Simulation summary

Task: estimate the r2SCAN result for orthorhombic MnFePdNi in Cmmm (P = 1.5 GPa).
Answer: density of electronic states g(E) within roughly 0.2 eV on either side of the Fermi level 0.611 states/eV per atom, DOS spin polarization near E_F -20.62 % and largest local spin magnetic moment μ_spin 2.917 μ_B

Task: estimate the PET-OMat-S (machine-learned potential) result for cubic MoRu3 in Pm-3m.
Answer: volume 14.3 Å³/atom

Q: What does LDA give for GaBNP in P-6m2?
A: The volume is 14.6 Å³/atom.

Q: What does PBE give for orthorhombic TiVO4 in Cmmm (using the TiNbO4 cell parameters)?
A: The density of electronic states g(E) within roughly 0.2 eV on either side of the Fermi level is 0.506 states/eV per atom, the DOS spin polarization near E_F is 99.99 % and the largest local spin magnetic moment μ_spin is 1.003 μ_B.

Q: What does r2SCAN+D3(BJ) give for Al4TeSeS2 in P3m1 (+0.5% biaxial strain in the (0001) plane)?
A: The strain energy per atom is 0.448 meV per atom and the average in-plane stress (tensile positive) is 0.602 GPa.

Q: What does PBEsol give for orthorhombic AlBNAs in Pmm2?
A: The density of electronic states g(E) within roughly 0.2 eV on either side of the Fermi level is 0.204 states/eV per atom and the mean Fermi speed is 8.211 10⁵ m/s.

Task: estimate the r2SCAN result for hexagonal Cs3V3C2O12 in P-62m.
Answer: magnetic moment per atom 0.10 Bohr magnetons per atom

Task: estimate the optB88-vdW result for monoclinic Ti2PdCoSi4 in Pm (P = 3 GPa).
Answer: density of electronic states g(E) within roughly 0.2 eV on either side of the Fermi level 0.504 states/eV per atom

Q: What does SevenNet-l3i5 (machine-learned potential) give for CrTiCAs in R3m?
A: The bulk modulus B is 175 GPa.

Task: estimate the HSE06 result for a sheet of WTeSe.
Answer: theoretical min. direct gap 1.689 eV

Task: estimate the MACE-MPA-0 (machine-learned potential) result for trigonal HfNb5CN5 in P3m1 (remark: without LO-TO splitting).
Answer: highest-frequency Γ mode without LO–TO splitting 523 cm-1

Q: What does HSE06@PBE give for antifluorite Na2O (sheared by +1.5% between the [001] and [110] axes) (remark: doubtful: the k-points may have missed a band edge, or a crossing of bands)?
A: The theoretical band gap E_g is 3.50 eV.